First-principles data

According to r2SCAN, LiAlH4 [P2/c] (remark: the crystal is unstable) has an energy to give off H2 of 0.17 eV per molecule.